Simulation summary

At the OFR2 level, ordered Fe₂CoSi₀.₅Ge₀.₅ [P-4m2] (1 + 1 superlattice) (remark: doubtful: it includes the strain energy of another functional's geometry) shows a ΔE_f of -0.27 eV per atom.
At the LDA level, Cu₂MgCa [P4/mmm] (remark: doubtful: it includes the strain energy of another functional's geometry) shows a ΔE_f of 0.05 eV per atom.